Simulation summary

KCeCr2O8 (P-3m1, No. 164) | r2SCAN+U | absolute value of eQV_zz/h at the chromium nucleus 3.31 MHz | highest-frequency Cr NQR line 1.65 MHz
HfRu2IrB (P4/mmm), 193Ir Mössbauer spectrum | r²SCAN | chemical isomer shift of Ir relative to iridium metal 0.34 mm/s
Ra2AmNbO6 (Fm-3m, No. 225) | r²SCAN | E_form -3.12 eV per atom
AgNiF6 (R-3, No. 148) | r2SCAN+U | electron density-of-states effective mass 7.4 mₑ | Nc at room temperature 5e+20 cm⁻³ | energy offset of the next same-spin conduction band 0.00 eV | energy of the opposite-spin conduction band minimum above the CBM 0.00 eV | hole effective mass 2.4 mₑ | hole DOS mass mdh 4.7 mₑ
Sc2Co2Ga3 (C2/m, No. 12) | r²SCAN | 4p orbital population per Ga atom (occupied states) 2.4 | centroid of the occupied Ga 4p PDOS (EF = 0) -3.33 eV
Co6OF11 (P1, No. 1) | r2SCAN+U | 3d orbital population per Co atom (occupied states) 7.1 | occupied Co 3d band center relative to the valence band maximum -2.64 eV | 2p orbital population per O atom (occupied states) 5.0 | occupied O 2p band center relative to the valence band maximum -2.72 eV | 2p orbital population per F atom (occupied states) 5.7 | occupied F 2p band center relative to the valence band maximum -4.42 eV
CaSnO3 (R-3, No. 148) | r²SCAN | effective mass of holes in the a–b plane 3.4 mₑ | hole mass parallel to the c-axis 4.1 mₑ
LiSr2InGe2 (Pnma) | HSE06 | calculated minimum vertical gap between the valence and conduction bands 0.07 eV | calculated fundamental gap including spin–orbit effects 0.00 eV
C2H3Cd2N3O5S (C2/c, No. 15) | r2SCAN+rVV10 | nearest-neighbour bond length d(O–H) 0.97 Å | nearest-neighbour bond length d(C–H) 1.08 Å | nearest-neighbour bond length d(C–N) 1.32 Å | nearest-neighbour bond length d(O–S) 1.47 Å | nearest-neighbour bond length d(Cd–N) 2.24 Å
Cu3(SeO3)2I2 (C2/m, No. 12) | r2SCAN+rVV10 | E_form -0.67 eV per atom
ZrCoGa (P-62m) | r²SCAN | 4d orbital population per Zr atom (occupied states) 3.1 | centroid of the occupied Zr 4d PDOS (EF = 0) -1.98 eV | 3d orbital population per Co atom (occupied states) 7.7 | centroid of the occupied Co 3d PDOS (EF = 0) -2.06 eV | 4s orbital population per Ga atom (occupied states) 1.2 | centroid of the occupied Ga 4s PDOS (EF = 0) -6.78 eV
Ca4Rh (Cmce) | r2SCAN+rVV10 | perceptual lightness L* 79 | CIELAB a* 3 | CIE 1976 b* coordinate 7 | C* (CIELAB color) 8
CaPt4Ge12 (Im-3, No. 204) | r²SCAN | 5d orbital population per Pt atom (occupied states) 8.9 | centroid of the occupied Pt 5d PDOS (EF = 0) -3.88 eV | 4s orbital population per Ge atom (occupied states) 1.5 | centroid of the occupied Ge 4s PDOS (EF = 0) -8.21 eV | 4p orbital population per Ge atom (occupied states) 2.6 | centroid of the occupied Ge 4p PDOS (EF = 0) -3.23 eV
Ru2TaIn (P4/mmm, No. 123) | r²SCAN | absorptive part of the interband relative permittivity at 3 eV 26 | absorptive part of the interband relative permittivity at 5 eV 10
Ca3Mg4Ge4 (Immm, No. 71) | r²SCAN | average Bader volume per Ca atom 15.1 Å³ | average Bader volume per Mg atom 7.4 Å³ | average Bader volume per Ge atom 42.8 Å³
RaPtAsO6 (P312) | r²SCAN | Pt local moment 0.29 Bohr magnetons
TaCoNiGa (F-43m) | r²SCAN | volume 13.1 Å^3/atom
C15H15Br2NO4 (P-1, No. 2) | r2SCAN+rVV10 | average Bader volume per C atom 8.5 Å³ | average Bader volume per H atom 6.7 Å³ | average Bader volume per O atom 16.1 Å³ | average Bader volume per N atom 11.1 Å³ | average Bader volume per Br atom 35.4 Å³
TiNbSn (P63/mmc, No. 194) | r²SCAN | calculated band gap Eg 0.00 eV
Ca2IrPd3Si4 (P-4m2) | r²SCAN | absorptive part of the interband relative permittivity at 0.5 eV 44 | absorptive part of the interband relative permittivity at 0.75 eV 48 | absorptive part of the interband relative permittivity at 1 eV 31 | absorptive part of the interband relative permittivity at 1.25 eV 34 | absorptive part of the interband relative permittivity at 1.5 eV 24 | absorptive part of the interband relative permittivity at 2 eV 14
ZnAl2SiO6 (C2/c) | HSE06 | calculated band gap Eg 5.69 eV
Tl2CrHf2S6 (C2/m) | r²SCAN | nearest-neighbour bond length d(Cr–S) 2.47 Å | nearest-neighbour bond length d(Hf–S) 2.53 Å | nearest-neighbour bond length d(Tl–S) 3.18 Å
AgNO2 (C2, No. 5) | r2SCAN+rVV10 | electric field gradient Vzz at O -17.9 ×10²¹ V/m² | O-site field-gradient asymmetry parameter 0.72 | absolute value of eQV_zz/h at the oxygen nucleus 11.1 MHz | highest-frequency O NQR line 3.08 MHz
Ti2AuGa2 (P4/mbm, No. 127) | r²SCAN | plasma energy 2.27 eV | root mean square (RMS) electron velocity on the Fermi surface 2.95 ×10⁵ m/s | ρ0λ product 29.1 ×10⁻¹⁶ Ω m² | smallest principal plasma frequency 1.72 eV | maximum plasma frequency 3.10 eV | electrical resistivity times electron mean free path (ρ·λ) for transport along the best axis 15.9 ×10⁻¹⁶ Ω m²